DFT results

hybrid DFT (HSE06) run on Mg2Pt5AsP (space group No. 99) finished: calculated E_gap = 0.0 eV